Simulation summary

Q: What does BEEF-vdW give for the tetragonal Mg5 Pd4 Sn1(110) surface (P4/mmm, #123) (slab thickness = 6.6 Å)?
A: The near-Fermi-level density of states (DOS, window half-width ≈ 0.2 eV) is 0.435 states/eV per atom.

Task: estimate the r2SCAN result for orthorhombic Ga1 Sc1 Y1 (Pnma, #62).
Answer: heat of formation -0.6 eV atom⁻¹

Task: estimate the HSE06 result for a neutral Cl vacancy (site 2 of 2) in Na2AgPbCl6 (R3) (30-atom cell, from the pure elements) (remark: doubtful: it includes the strain energy of another functional's geometry).
Answer: formation energy E_f 0.2 eV

Q: What does HSE06 give for a neutral Mo vacancy (VMo) (site 2 of 2) in trigonal C3 Mo1 Si1 Ti1 (P3m1, #156) (48-atom cell, chemical potentials of the pure elements) (remark: doubtful: it includes the strain energy of another functional's geometry)?
A: The formation energy E_f is 3.1 eV.

Task: estimate the r²SCAN+SOC result for Fe-site Mn (MnFe) (4-fold site) in tetragonal Fe2 P2 U1 (P4/nmm, #129) (doped with 12.5% manganese) (remark: doubtful).
Answer: cell spin magnetic moment 0.921 μ_B, largest atomic spin magnetic moment 0.876 μ_B and maximum absolute local orbital moment 0.501 μ_B

Q: What does SOGGA give for the L1₂-ordered Pt3Ag(311) surface (slab thickness = 3.6 Å)?
A: The theoretical energy band gap is 0.0 eV.

Task: estimate the HISS result for Pd-site Co (CoPd) in tetragonal Pd2 Y3 Zn1 (P4/mmm, #123) (1/8 substitution).
Answer: near-Fermi-level density of states (DOS, window half-width ≈ 0.4 eV) 0.528 states/eV per atom

Task: estimate the LDA result for the hexagonal Ba3 C3 Ir1 N3(0001) surface (P63/m, #176) (slab thickness = 11.4 Å).
Answer: electron affinity 1.3 eV